| formula | system | functional | remark | result |
|---|---|---|---|---|
| a-InGaZnO (In:Ga:Zn = 1:3:2) | O atom (of those within 4 Å) whose 1s level changes most at an O vacancy (charge +2) | r2SCAN with half a core hole | such values missed their lab check; a learned potential made the glass; some sites include a lasting rearrangement of the glass | O K-edge XAS onset energy averaged over the 3 sites coordinated by 1 In, 2 Ga and 1 Zn (at a cross section of 0.25 Mb, broadened by 1 eV, aligned to the experimental ZnO peak) 532.37 eV; site-averaged O K-edge XANES centroid (16 sites, range 528–548 eV, broadening 1 eV, aligned to the experimental ZnO peak) 538.88 eV; minimum over 16 sites of the intensity-weighted mean energy of the O K-edge absorption in the 528–548 eV range, with 1 eV broadening and calibration to the measured ZnO peak 538.44 eV; O K-edge NEXAFS centroid position over 528–548 eV, highest among 16 sites, after broadening by 1 eV and aligning to the peak measured for ZnO 539.35 eV; 1σ of the O K-edge XANES centroid (N = 16 sites) 0.27 eV; center of gravity of the O K-edge absorption between 528 and 548 eV, averaged over the 5 sites with 2 Ga and 1 Zn nearest neighbors (1 eV broadening, calibrated against the experimental ZnO peak) 538.90 eV |
| am-InGaZnO4 | random O atom, defect-free | r2SCAN with half a core hole | such values missed their lab check; a learned potential made the glass | O K-edge XAS onset energy averaged over the 7 sites coordinated by 1 In, 1 Ga and 2 Zn (at a cross section of 0.25 Mb, broadened by 1 eV, aligned to the experimental ZnO peak) 532.16 eV; site-averaged O K-edge XANES centroid (64 sites, range 528–548 eV, broadening 1 eV, aligned to the experimental ZnO peak) 538.86 eV; minimum over 64 sites of the intensity-weighted mean energy of the O K-edge absorption in the 528–548 eV range, with 1 eV broadening and calibration to the measured ZnO peak 538.07 eV; O K-edge NEXAFS centroid position over 528–548 eV, highest among 64 sites, after broadening by 1 eV and aligning to the peak measured for ZnO 539.61 eV; 1σ of the O K-edge XANES centroid (N = 64 sites) 0.33 eV; center of gravity of the O K-edge absorption between 528 and 548 eV, averaged over the 5 sites with 2 Ga and 1 Zn nearest neighbors (1 eV broadening, calibrated against the experimental ZnO peak) 539.12 eV |
| a-InGaZnO (In:Ga:Zn = 1:1:4) | O atom (neighbours Zn at 1.93 Å (which has 4 O), Zn at 1.95 Å (4 O), Zn at 2.02 Å (4 O), Zn at 2.07 Å (4 O)), defect-free, quenched sample 2, rearranged to a lower form, 1 eV broadening, energy scale calibrated to ZnO's measured peak | r2SCAN with half a core hole | such values missed their lab check; a learned potential made the glass | O K-edge absorption threshold (taken at a cross-section of 0.25 Mb) 532.28 eV; intensity-weighted mean energy of the O K-edge absorption (528–548 eV) 538.94 eV; O K-edge NEXAFS peak position (1st of 3) 534.3 eV; O K-edge NEXAFS peak energy (2nd peak out of 3) 536.4 eV; O K-edge absorption peak energy (3rd of 3 peaks) 541.7 eV |
| a-InGaZnO (In:Ga:Zn = 5:1:6) | O atom (neighbours Ga at 1.86 Å (which has 4 O), Zn at 1.99 Å (4 O), Zn at 2.05 Å (4 O), Zn at 2.14 Å (4 O)), defect-free, quenched sample 3, 1 eV broadening, energy scale calibrated to ZnO's measured peak | LAK with a full core hole on r2SCAN geometries | such values missed their lab check; a learned potential made the glass | O K-edge absorption threshold (taken at a cross-section of 0.25 Mb) 532.51 eV; intensity-weighted mean energy of the O K-edge absorption (528–548 eV) 538.28 eV; O K-edge XAS peak position (only peak) 535.1 eV |
| a-InGaO (In:Ga = 3:1) | O atom (neighbours In at 2.08 Å (which has 4 O), In at 2.09 Å (5 O), In at 2.63 Å (6 O); 3.28 Å from the defect) at an O vacancy (charge 0; the missing O was bonded to 3 In and 1 Ga; nearest metals In at 1.9 Å, In at 2.2 Å, In at 2.5 Å, Ga at 3.1 Å and Ga at 3.5 Å), 1 eV broadening, energy scale calibrated to ZnO's measured peak | r2SCAN with half a core hole | such values missed their lab check; a learned potential made the glass; it may ionize in a larger cell; includes a lasting rearrangement of the glass | O K-edge absorption threshold (taken at a cross-section of 0.25 Mb) 529.41 eV; intensity-weighted mean energy of the O K-edge absorption (528–548 eV) 537.75 eV; O K-edge NEXAFS peak position (1st of 2) 532.8 eV; O K-edge NEXAFS peak energy (2nd peak out of 2) 537.5 eV |
| a-InGaO (In:Ga = 1:1) | O atom (neighbours Ga at 1.86 Å (which has 4 O), In at 2.11 Å (5 O), In at 2.17 Å (5 O)), defect-free, quenched sample 2, 1 eV broadening, energy scale calibrated to ZnO's measured peak | r2SCAN with a full core hole | such values missed their lab check; a learned potential made the glass | O K-edge absorption threshold (taken at a cross-section of 0.25 Mb) 531.76 eV; intensity-weighted mean energy of the O K-edge absorption (528–548 eV) 538.22 eV; O K-edge NEXAFS peak position (1st of 3) 533.7 eV; O K-edge NEXAFS peak energy (2nd peak out of 3) 537.4 eV; O K-edge absorption peak energy (3rd of 3 peaks) 545.0 eV |
| a-InGaZnO (In:Ga:Zn = 3:1:1) | O atom (neighbours Ga at 1.82 Å (which has 4 O), In at 2.07 Å (5 O), In at 2.09 Å (6 O)), defect-free, quenched sample 4, 1 eV broadening, energy scale calibrated to ZnO's measured peak | r2SCAN with half a core hole | such values missed their lab check; a learned potential made the glass | O K-edge absorption threshold (taken at a cross-section of 0.25 Mb) 531.91 eV; intensity-weighted mean energy of the O K-edge absorption (528–548 eV) 539.11 eV; O K-edge NEXAFS peak position (1st of 4) 534.8 eV; O K-edge NEXAFS peak energy (2nd peak out of 4) 537.8 eV; O K-edge absorption peak energy (3rd of 4 peaks) 540.1 eV; 4th peak energy in O K-XANES (of 4 peaks) 546.4 eV |
| a-InGaZnO (In:Ga:Zn = 1:3:6) | O atom (neighbours Ga at 1.86 Å (which has 4 O), Zn at 1.96 Å (4 O), In at 2.15 Å (6 O); 2.49 Å from the defect) at an O vacancy (charge +2; the missing O was bonded to 1 Ga and 3 Zn; nearest metals Zn at 2.1 Å, Ga at 2.3 Å, Zn at 2.5 Å, Zn at 2.6 Å and Zn at 3.1 Å), 1 eV broadening, energy scale calibrated to ZnO's measured peak | r2SCAN with a full core hole | such values missed their lab check; a learned potential made the glass; includes a lasting rearrangement of the glass | O K-edge absorption threshold (taken at a cross-section of 0.25 Mb) 531.80 eV; intensity-weighted mean energy of the O K-edge absorption (528–548 eV) 538.53 eV; O K-edge NEXAFS peak position (1st of 3) 533.3 eV; O K-edge NEXAFS peak energy (2nd peak out of 3) 535.7 eV; O K-edge absorption peak energy (3rd of 3 peaks) 545.8 eV |
| am-In2O3 | O atom (neighbours In at 2.15 Å (which has 5 O), In at 2.15 Å (5 O), In at 2.18 Å (5 O), In at 2.41 Å (5 O)), defect-free, quenched sample 2, 1 eV broadening, energy scale calibrated to ZnO's measured peak | r2SCAN with a full core hole | such values missed their lab check; a learned potential made the glass | O K-edge absorption threshold (taken at a cross-section of 0.25 Mb) 531.25 eV; intensity-weighted mean energy of the O K-edge absorption (528–548 eV) 538.55 eV; O K-edge NEXAFS peak position (1st of 3) 532.8 eV; O K-edge NEXAFS peak energy (2nd peak out of 3) 537.9 eV; O K-edge absorption peak energy (3rd of 3 peaks) 544.4 eV |
| a-InGaZnO (In:Ga:Zn = 2:1:1) | O atom (neighbours Zn at 1.92 Å (which has 4 O), In at 2.12 Å (5 O), In at 2.14 Å (6 O), In at 2.56 Å (6 O)), defect-free, quenched sample 2, 1 eV broadening, energy scale calibrated to ZnO's measured peak | LAK with a full core hole on r2SCAN geometries | such values missed their lab check; a learned potential made the glass | O K-edge absorption threshold (taken at a cross-section of 0.25 Mb) 531.36 eV; intensity-weighted mean energy of the O K-edge absorption (528–548 eV) 538.24 eV; O K-edge NEXAFS peak position (1st of 3) 533.3 eV; O K-edge NEXAFS peak energy (2nd peak out of 3) 535.7 eV; O K-edge absorption peak energy (3rd of 3 peaks) 537.9 eV |
| am-Ga2O3 | O atom (neighbours Ga at 1.84 Å (which has 4 O), Ga at 1.90 Å (5 O), Ga at 1.91 Å (5 O)), defect-free, quenched sample 1, 1 eV broadening, energy scale calibrated to ZnO's measured peak | r2SCAN with a full core hole | such values missed their lab check; a learned potential made the glass | O K-edge absorption threshold (taken at a cross-section of 0.25 Mb) 533.04 eV; intensity-weighted mean energy of the O K-edge absorption (528–548 eV) 538.98 eV; O K-edge NEXAFS peak position (1st of 4) 535.3 eV; O K-edge NEXAFS peak energy (2nd peak out of 4) 538.1 eV; O K-edge absorption peak energy (3rd of 4 peaks) 541.1 eV; 4th peak energy in O K-XANES (of 4 peaks) 545.3 eV |
| a-InZnO (In:Zn = 1:1) | O atom (neighbours Zn at 1.91 Å (which has 4 O), In at 2.15 Å (5 O), In at 2.19 Å (6 O), In at 2.20 Å (6 O)), defect-free, quenched sample 3, 1 eV broadening, energy scale calibrated to ZnO's measured peak | r2SCAN with half a core hole | such values missed their lab check; a learned potential made the glass | O K-edge absorption threshold (taken at a cross-section of 0.25 Mb) 531.69 eV; intensity-weighted mean energy of the O K-edge absorption (528–548 eV) 538.49 eV; O K-edge NEXAFS peak position (1st of 2) 533.8 eV; O K-edge NEXAFS peak energy (2nd peak out of 2) 539.8 eV |
| a-InGaZnO (In:Ga:Zn = 1:2:1) | O atom (neighbours Ga at 1.88 Å (which has 4 O), Ga at 1.94 Å (4 O), In at 2.16 Å (5 O), Zn at 2.29 Å (4 O); 2.33 Å from the defect) at an O vacancy (charge +2; the missing O was bonded to 2 Ga and 1 Zn; nearest metals Zn at 2.2 Å, Ga at 2.3 Å, Ga at 2.3 Å, Ga at 3.0 Å and Ga at 3.2 Å), 1 eV broadening, energy scale calibrated to ZnO's measured peak | r2SCAN with a full core hole | such values missed their lab check; a learned potential made the glass | O K-edge absorption threshold (taken at a cross-section of 0.25 Mb) 532.73 eV; intensity-weighted mean energy of the O K-edge absorption (528–548 eV) 538.29 eV; O K-edge NEXAFS peak position (1st of 2) 535.0 eV; O K-edge NEXAFS peak energy (2nd peak out of 2) 537.4 eV |
| amorphous In-Ga-Zn oxide (In:Ga:Zn = 2:1:2) | O atom (neighbours Ga at 1.86 Å (which has 4 O), Zn at 1.88 Å (4 O), In at 2.10 Å (5 O)), defect-free, quenched sample 2, 1 eV broadening, energy scale calibrated to ZnO's measured peak | r2SCAN with a full core hole | such values missed their lab check; a learned potential made the glass | O K-edge absorption threshold (taken at a cross-section of 0.25 Mb) 532.41 eV; intensity-weighted mean energy of the O K-edge absorption (528–548 eV) 538.60 eV; O K-edge NEXAFS peak position (1st of 3) 535.2 eV; O K-edge NEXAFS peak energy (2nd peak out of 3) 537.1 eV; O K-edge absorption peak energy (3rd of 3 peaks) 547.4 eV |
| a-InGaZnO (In:Ga:Zn = 10:1:1) | O atom (of a hydroxyl; neighbours In at 2.24 Å (which has 6 O), In at 2.28 Å (6 O), In at 2.36 Å (6 O); H at 0.974 Å; 0.97 Å from the defect) at interstitial H (charge +1; as a hydroxyl; nearest metals In at 2.5 Å, In at 2.6 Å, In at 2.7 Å, In at 2.9 Å and In at 3.1 Å), 1 eV broadening, energy scale calibrated to ZnO's measured peak | LAK with a full core hole on r2SCAN geometries | such values missed their lab check; a learned potential made the glass; includes a lasting rearrangement of the glass | O K-edge absorption threshold (taken at a cross-section of 0.25 Mb) 533.56 eV; intensity-weighted mean energy of the O K-edge absorption (528–548 eV) 538.94 eV; O K-edge XAS peak position (only peak) 535.6 eV |
| amorphous In-Ga-Zn oxide (In:Ga:Zn = 1:1:2) | O atom (neighbours Zn at 1.91 Å (which has 4 O), Zn at 1.98 Å (4 O), In at 2.04 Å (4 O), In at 2.32 Å (6 O)), defect-free, quenched sample 4, 1 eV broadening, energy scale calibrated to ZnO's measured peak | r2SCAN with half a core hole | such values missed their lab check; a learned potential made the glass | O K-edge absorption threshold (taken at a cross-section of 0.25 Mb) 531.66 eV; intensity-weighted mean energy of the O K-edge absorption (528–548 eV) 538.71 eV; O K-edge NEXAFS peak position (1st of 2) 536.6 eV; O K-edge NEXAFS peak energy (2nd peak out of 2) 541.6 eV |